Formula & Symmetry & System & Functional & Remark & Magnetization M [μB per atom] & expt. \\
\hline
intermetallic Fe5Co3 & R32 & - & r2SCAN+rVV10 & - & 2.39 & - \\
Ge2MnTe4 & C2/m & - & r2SCAN+rVV10 & - & 0.53 & - \\
intermetallic InNi2Sn & P4/mmm & in the PdNi2Sn lattice & AM05 & - & 0.00 & - \\
Ni3TeO6-type ScSbMn2O6 & - & - & LDA & not the ground state & 1.00 & - \\
MnGa2S2O2 & C2 & - & mBJ & not the ground state & 0.71 & - \\
Heusler ScCo2Sn & - & biaxial ε∥ = +1.5%, (001) plane & r2SCAN & - & 0.30 & unstrained ScCo2Sn (Fm-3m): saturation moment per atom = 0.255 μB (at 4.2 or 5 K) \\
CsCl-type FeV & - & biaxial ε∥ = -2%, (001) plane & r2SCAN+SOC & doubtful & 0.40 & unstrained FeV (CuZn type, Pm-3m): saturation moment per atom = 0.49 μB (0 K, ordered state) \\
intermetallic NiCo & Pm-3m & - & r2SCAN & - & 1.34 & Co0.5Ni0.5 (alloy, fcc, Fm-3m): saturation moment per atom = 1.173 μB (298 K) \\
Mn3HgS2Te2 & P3m1 & - & PBEsol & not the ground state & 1.83 & - \\
ZrMn2O6 (zirconium manganese oxide) & P-31m & at a pressure of 7.5 GPa & r2SCAN0 & not the ground state & 0.67 & - \\
Rb2MnI4 (rubidium manganese iodide) & I4/mmm & - & LMBJ & - & 0.00 & - \\
AgNi2AlO4 & I-42m & +1.2% biaxial strain in the (110) plane & PBEsol+SOC & - & 0.50 & - \\
MnO & F-43m & - & r2SCAN+rVV10 & - & 2.50 & - \\
FeAlO4 (iron aluminum oxide) & P21/c & in the RuAlO4 lattice & PBEsol & - & 0.50 & - \\
FeNO2F6 & Cmmm & at a pressure of 6 GPa & rVV10 & - & 0.30 & - \\
Na2AuCoO4 & Cm & +1.5% biaxial strain in the (100) plane & HSE06 & - & 0.00 & - \\